At the r²SCAN level, Tl2CdZnF6 (space group #123) (at 2 GPa) (remark: without LO-TO splitting) shows a top optical phonon of 521 cm⁻¹.
At the MACE-MPA-0 (machine-learned potential) level, MgScCu (space group #189) shows a shear modulus (Hill average) of 23.25 GPa, a Young's modulus (Hill average) of 62.20 GPa, an elastic constant C11 of 97.63 GPa, an elastic constant C12 of 47.76 GPa, an elastic constant C13 of 58.12 GPa and an elastic constant C33 of 63.93 GPa.
At the r²SCAN level, Mg2Zn3S3Te2 (space group #160) (remark: without LO-TO splitting) shows a top optical phonon of 366 cm⁻¹.
At the PBEsol level, GaAl3N3As (space group Pm) shows a volume of 13.1 Å³ per atom.
According to HSE06, MgSe (space group P21/m) (at 1.5 GPa) has a volume of 23.1 Å³ per atom.
According to PBEsol, Y3Ag3ZrTe8 (space group R-3m) has an elastic constant C44 of 9.20 GPa, a Poisson's ratio (Hill average) of 0.361, a longitudinal speed of sound in a polycrystal of 3.255 km/s, a transverse speed of sound in a polycrystal of 1.516 km/s and an elastic Debye temperature of 165.3 K.
At the PBEsol level, Na3YP2O8 (space group #12) shows a lowest optical phonon at the zone centre (negative if imaginary) of 50.00 cm⁻¹, a mean electronic relative permittivity of 2.751 and a long-wavelength refractive index (mean over directions) of 1.659.
At the PET-MAD-S 1.6 (machine-learned potential) level, Pd3PtPb4 (space group #6) (at the lattice parameters of Pd3PtSn4) (remark: without LO-TO splitting) shows a top optical phonon of 174 cm⁻¹.
According to PBEsol+D3(BJ), silver aluminate (AgAlO2) (space group #194) (+3% [0001] uniaxial strain) has an energy relative to the unstrained cell of 14.04 meV/atom and a uniaxial stress, positive in tension of 13.65 GPa.
At the r²SCAN level, Ru2CoAl3 (space group #123) (remark: without LO-TO splitting) shows a top optical phonon of 389 cm⁻¹.
At the AM05 level, TaNbAu (space group #129) shows a volume of 17.3 Å³ per atom.
At the PET-MAD-S 1.6+D3(BJ) (machine-learned potential) level, Na4SeS (space group #59) (2:2 superlattice) shows a mean lattice thermal conductivity at 300 K of 4.095 W/(m K) and a mean lattice thermal conductivity at 300 K with a single isotope of each element of 4.128 W/(m K).
According to HSE06, HfSiCSn (space group #156) has a volume of 18.7 Å³ per atom.
According to PBEsol, La6Al3GaGe2 (space group #5) has a volume of 27.0 Å³ per atom.
According to HISS, Ga3P2As (space group #21) has a theoretical band gap of 2.27 eV.
According to HSE06, Ru2Al3 (space group #139) has a density of states within about 0.2 eV of the Fermi level of 0.183 states/eV per atom.
According to r²SCAN, K2ZrRuO6 (space group #38) has a density of 3.964 g/cm³, a mean distance to the nearest neighbour of 2.019 Å, a lattice constant a of 3.797 Å, a lattice constant b of 7.404 Å, a lattice constant c of 10.92 Å and a mean distance from the Zr site to its first shell of neighbours of 1.869 Å.
According to LDA, CaSnS2 (space group P4/mmm) (+3% biaxial strain in the (001) plane) has an energy relative to the unstrained cell of 19.38 meV/atom and a mean in-plane stress, positive in tension of 4.235 GPa.
According to WC, Hf3Zr (space group #221) has a density of states within about 0.2 eV of the Fermi level of 1.548 states/eV per atom and a mean Fermi velocity of 3.915 10⁵ m/s.
According to PBEsol, TaNbSi (space group Fmmm) has a bulk modulus of 215 GPa.
According to DD-RSH-CAM, CsLiPdF6 (space group P312) has a theoretical smallest direct gap of 9.061 eV.
At the PET-OMAD-S (machine-learned potential) level, Ga2AlB3N2P4 (space group #8) ((001) plane strained biaxially by -0.75%) shows an energy relative to the unstrained cell of 1.181 meV/atom and a mean in-plane stress, positive in tension of -1.936 GPa.
At the r²SCAN level, BeZnS2 (space group #31) shows a density of 3.412 g/cm³, a mean distance to the nearest neighbour of 2.155 Å, a lattice constant a of 3.614 Å, a lattice constant b of 7.278 Å, a lattice constant c of 5.125 Å and a mean distance from S to its 4 nearest neighbours of 2.225 Å.
At the r²SCAN level, Tc2As3P5 (space group #1) shows a density of 5.563 g/cm³, a mean distance to the nearest neighbour of 2.307 Å, a lattice constant a of 5.375 Å, a lattice constant b of 6.167 Å, a lattice constant c of 6.196 Å and a mean distance from the Tc site to its 6 nearest neighbours of 2.421 Å.